DFT results

Crystal	Method	Remark	Dissociation energy at 0 K [eV]
the gas-phase dissociation Re(O)H⁻ → ReH⁻ + O	ωB97M-V//ωB97X-D3(BJ)	not checked against measurements; includes a large, rough spin-orbit shift	6.80
gas-phase dissociation MoO2Et⁺ → MoO2⁺ + C2H5	ωB97M-V//ωB97X-D3(BJ)	not checked against measurements	3.46
gas-phase dissociation pyridazine⁺ → C4H3N2⁺ (SMILES [c]1ccnnc1) + H	ωB97M-V//ωB97X-D3(BJ)	not checked against measurements; spin-contaminated	4.68
the gas-phase dissociation GeH(OH)2⁺ → Ge(OH)2 + H⁺	ωB97M-V//ωB97X-D3(BJ)	not checked against measurements	7.01
F atom loss from gas-phase RuF2Cl2⁻ to give RuFCl2⁻	ωB97M-V//ωB97X-D3(BJ)	not checked against measurements	4.14
gas-phase dissociation Ti(OiPr)2⁺ → Ti(OiPr)⁺ + OiPr	ωB97M-V//ωB97X-D3(BJ)	not checked against measurements	4.73
gas-phase dissociation Ni(OMe)⁺ → Ni + OCH3⁺ (rearranged)	ωB97M-V//ωB97X-D3(BJ)	not checked against measurements; the double hybrid and the other functionals disagree	2.09
loss of a neutral Cl atom from gaseous PCl⁻ to give P⁻	ωB97M-V//ωB97X-D3(BJ)	not checked against measurements	3.83